Rh on Al's site in alpha-Al2O3 (R-3c) (net spin 0 μB at charge 0 and 1 μB at charge -1) was studied in HISS + one-dimensional multiphonon theory with HSE06 coupling (remark: the carrier changes its orbital on the way; from an extrapolated curve; such values missed their lab check badly, and real capture can be far faster), where its electron capture cross section by direct multiphonon emission at 300 K for the defect in charge state 0 equals 3.2e-19 cm².
S on O's site in monoclinic HfO2 (P21/c) (on the O site with 3 Hf neighbours at a mean 2.08 Å, net spin 0 μB at charge +2 and 1 μB at charge +1) was studied in r2SCAN + one-dimensional multiphonon theory with HSE06 coupling (remark: it has rearranged away from the named sites; one charge is never the lowest (negative U); the host also self-traps holes; such values missed their lab check badly, and real capture can be far faster), where its direct non-radiative multiphonon capture cross-section for holes at 300 K, defect initially in charge state +1 equals 3.7e-18 cm².
Within r2SCAN + one-dimensional multiphonon theory with HSE06 coupling, O on C's site next to a vacancy of Si in 4H-SiC (P63mc) (on the hexagonal site of C and the quasi-cubic site of Si, net spin 2 μB at charge 0 and 1 μB at charge -1) (remark: other routes probably dominate; such values missed their lab check badly, and real capture can be far faster) is found to have a direct non-radiative multiphonon capture cross-section for holes at 300 K, defect initially in charge state -1 of 2.7e-21 cm².
An oxygen substitutional on nitrogen in β-silicon nitride (N site, CN = 3 (Si), d<sub>avg</sub> = 1.73 Å, M = 1 μB (q = 0), 0 μB (q = -1)) was studied in HISS + one-dimensional multiphonon theory with HSE06 coupling (remark: one charge is never the lowest (negative U); such values missed their lab check badly, and real capture can be far faster), where its electron capture cross section by direct multiphonon emission at 300 K for the defect in charge state 0 equals 2.3e-17 cm².
The complex formed by the gallium vacancy and an arsenic substitutional on nitrogen in gallium nitride (net magnetization 1 μB (q = 0), 0 μB (q = -1)) was studied in r2SCAN + one-dimensional multiphonon theory with HSE06 coupling (remark: the same atoms are lower as another defect; it has rearranged away from the named sites; the carrier changes its orbital on the way; one vibration describes it poorly; a real capture probably passes through an excited state; one charge is never the lowest (negative U); other routes probably dominate; such values missed their lab check badly, and real capture can be far faster), where its direct non-radiative multiphonon capture cross-section for holes at 300 K, defect initially in charge state -1 equals 3e-18 cm².
Within HSE06 + one-dimensional multiphonon theory, the complex formed by the oxygen vacancy and a gallium antisite on the zinc site in IGZO (P2/m, No. 10) (cation-ordered structure, O site coordinated by 2 Ga + 2 Zn, average distance 1.99 Å, total magnetic moment 1 μB for q = +2 and 0 μB for q = +1, metastable configuration for q = +2) (remark: one charge is never the lowest (negative U); the pair isn't bound at some charges; from an extrapolated curve; near or past the s-wave limit, so it only shows fast capture; such values missed their lab check badly, and real capture can be far faster) is found to have an electron capture cross section by direct multiphonon emission at 300 K for the defect in charge state +2 of 3.8e-12 cm², an electron capture cross section by direct multiphonon emission at 150 K for the defect in charge state +2 of 6.2e-12 cm², an electron capture cross section by direct multiphonon emission at 450 K for the defect in charge state +2 of 2.8e-12 cm², a direct multiphonon rate coefficient for electron capture at T = 300 K into the defect with initial charge q = +2 of 8.9e-05 cm³/s and an E<sub>a</sub> of the electron capture cross section around 300 K, defect initially in charge state +2 of -0.02 eV.
Within DD-r2SCAN + one-dimensional multiphonon theory with HSE06 coupling, substitutional yttrium in silicon (net magnetization 0 μB (q = +1), 1 μB (q = 0)) (remark: such values missed their lab check badly, and real capture can be far faster) is found to have a direct non-radiative multiphonon capture cross-section for holes at 300 K, defect initially in charge state 0 of 3.3e-15 cm².